Formula & Space group & System & Functional & Result & measured \\
\hline
Hf2Ga & I4/mcm & - & r2SCAN & density 12.06 g/cm³; energy above competing phases -9 meV/atom; cohesive energy 5.65 eV/atom; states at Fermi level 0.83 per eV per atom & - \\
MgNiO3 & P6_3/mmc & - & r2SCAN+U & density 4.34 g/cm³; energy above competing phases 548 meV/atom & - \\
CaLaCo4Ge4 & P4/mmm & - & r2SCAN & density 6.96 g/cm³; energy above competing phases 8 meV/atom; cohesive energy 4.50 eV/atom; states at Fermi level 0.51 per eV per atom & - \\
Rh3Cu2 & R-3m & - & r2SCAN & density 11.12 g/cm³; energy above competing phases 53 meV/atom; cohesive energy 4.77 eV/atom; states at Fermi level 1.13 per eV per atom & - \\
Ti5Hg2C3 & R-3m & - & PBEsol & density 8.34 g/cm³; energy above competing phases -13 meV/atom; states at Fermi level 0.41 per eV per atom & - \\
CaPdF6 & R-3 & - & r2SCAN & density 3.80 g/cm³; energy above competing phases -84 meV/atom; cohesive energy 3.96 eV/atom & density = 3.8 g/cm³ (LiSbF6 type, direct density measurement) \\
SrSn2O3 & Pcca & - & optB86b-vdW & density 4.53 g/cm³; energy above competing phases 59 meV/atom & - \\
Ti3Si & Cmcm & - & r2SCAN & density 4.40 g/cm³; energy above competing phases 57 meV/atom; cohesive energy 5.16 eV/atom; states at Fermi level 0.96 per eV per atom & - \\
RbK2GdV2O8 & P-3m1 & - & r2SCAN+U & density 3.86 g/cm³; energy above competing phases 1 meV/atom & - \\
Y3Ru2Au & P4/mmm & - & r2SCAN & density 8.90 g/cm³; energy above competing phases 0 meV/atom; cohesive energy 5.28 eV/atom; states at Fermi level 0.49 per eV per atom & - \\
Hf3ZrN & Cm & - & r2SCAN & density 11.42 g/cm³; energy above competing phases 7 meV/atom; cohesive energy 6.75 eV/atom; states at Fermi level 0.50 per eV per atom & - \\
LaMg5Zn2 & Immm & - & r2SCAN & density 3.56 g/cm³; energy above competing phases 7 meV/atom; cohesive energy 2.10 eV/atom; states at Fermi level 0.41 per eV per atom & - \\
CuZn2AlSe4 & I-42m & - & r2SCAN+rVV10 & density 5.09 g/cm³; energy above competing phases -1 meV/atom; cohesive energy 3.53 eV/atom & - \\
Ru3Al2Si4 & Cmcm & - & r2SCAN & density 6.19 g/cm³; energy above competing phases 46 meV/atom; cohesive energy 5.56 eV/atom; states at Fermi level 0.18 per eV per atom & - \\
TiPtZn2 & Fm-3m & no spin & r2SCAN & density 10.86 g/cm³; cohesive energy 3.85 eV/atom; states at Fermi level 0.561 per eV per atom & - \\
c-zirconium(IV) nitride & - & - & r2SCAN & density 7.04 g/cm³; energy above competing phases 61 meV/atom; cohesive energy 6.91 eV/atom & density = 7.15 g/cm³ (cubic (c-Zr3N4)) \\
dizirconium carbide & R-3m & - & r2SCAN & density 6.21 g/cm³; cohesive energy 7.05 eV/atom; states at Fermi level 0.525 per eV per atom & - \\
MgCu3 & Pmmn & - & r2SCAN & density 6.87 g/cm³; energy above competing phases 56 meV/atom; cohesive energy 3.39 eV/atom; states at Fermi level 0.27 per eV per atom & - \\
SrCa3La2Sb2O12 & P1 & - & r2SCAN+rVV10 & density 5.56 g/cm³; energy above competing phases -15 meV/atom; cohesive energy 5.80 eV/atom & - \\
Tl4SnI6 & P4/mnc & - & r2SCAN+rVV10 & density 6.69 g/cm³; energy above competing phases -2 meV/atom; cohesive energy 2.61 eV/atom & - \\
Sc31SbO32(O2)16 & Cm & - & r2SCAN & density 4.13 g/cm³; energy above competing phases 117 meV/atom; cohesive energy 6.28 eV/atom & - \\
CuHg2AlSe4 & I-4 & - & r2SCAN+rVV10 & density 6.75 g/cm³; energy above competing phases 7 meV/atom; cohesive energy 3.00 eV/atom & - \\
Pt9Zn2Sb & P4/mmm & - & LDA & density 18.76 g/cm³; energy above competing phases 1 meV/atom; states at Fermi level 0.57 per eV per atom & - \\
FeRh36Sn23 & R3 & - & r2SCAN & density 10.17 g/cm³; energy above competing phases 87 meV/atom; cohesive energy 4.92 eV/atom; states at Fermi level 0.30 per eV per atom & - \\
Si2Se & Pmmn & - & r2SCAN+D4 & density 3.37 g/cm³; energy above competing phases 162 meV/atom & - \\
InRuO4 & P2/c & - & r2SCAN & density 6.65 g/cm³; energy above competing phases -2 meV/atom; cohesive energy 4.72 eV/atom & - \\
BaLu2ZnO5 & Pnma & - & r2SCAN & density 8.80 g/cm³; energy above competing phases 7 meV/atom; cohesive energy 6.07 eV/atom & - \\
Lu3InN2 & P63/mmc & - & r2SCAN & density 10.74 g/cm³; energy above competing phases 24 meV/atom; cohesive energy 5.68 eV/atom; states at Fermi level 0.29 per eV per atom & - \\
AgMgCl3 & R-3 & - & r2SCAN+rVV10 & density 3.62 g/cm³; energy above competing phases 18 meV/atom; cohesive energy 3.37 eV/atom & - \\
Ag4MnIr3(SO4)8 & P-1 & - & r2SCANh & density 5.03 g/cm³; energy above competing phases 2 meV/atom & - \\
osmium ditelluride & Pa-3 & - & r2SCAN & density 11.07 g/cm³; energy above competing phases 15 meV/atom; cohesive energy 4.35 eV/atom; states at Fermi level 0.02 per eV per atom & - \\
Ga4SnSb2Se & I-42m & - & r2SCAN+rVV10 & density 5.43 g/cm³; energy above competing phases 46 meV/atom; cohesive energy 3.20 eV/atom & - \\